formula & system & method & remark & result \\
\hline
In replacing Al at the 180° (10-10) DW in wurtzite-phase AlN & IDB*-type inversion domain wall (zigzag), defect in the 0 charge state, areal defect density 1/185 Å⁻² & r2SCAN+rVV10 & not checked against measurements & domain-wall binding energy of the defect (positive = bound) 0.010 eV; unsigned energy difference of the defect between the two domains 0.000 eV \\
β-trisilicon tetranitride & point defect Zn_Si, charge -1, spin 1/2, about Cs symmetry, nucleus: N with 3 Si at 1.73 to 1.77 Å, 2.85 Å from the atom with the most spin, mean of 2 alike & r2SCAN on HSE06 geometries & - & e²Qq/h (¹⁴N) -1.58 MHz; ∫(ρ↑ − ρ↓) dV over the atom's Voronoi cell 0.078 electrons \\
gaseous c-C3F6 & name: hexafluorocyclopropane & binary-encounter-Bethe (BEB) theory on Hartree-Fock orbitals with an ωB97M-V threshold & not checked against measurements & 200 eV total electron ionisation (EI) cross-section 9.04 Å²; 500 eV total electron ionisation (EI) cross-section 6.12 Å²; 1000 eV total electron ionisation (EI) cross-section 3.93 Å² \\
tetragonal (P42/nmc) HfO2 with Si on 6.25% of the cation sites & clamped to the polar phase's (001) plane at 0% biaxial strain, in its own lowest orientation, one quasi-random Hf30Si2O64 cell & r2SCAN+rVV10 & not checked against measurements; the tetragonal cell is distorted, and is tetragonal only on average & short lattice constant of the pseudocubic cell 4.988 angstrom; intermediate pseudo-cubic cell parameter 5.035 angstrom; longest pseudocubic lattice constant 5.270 angstrom \\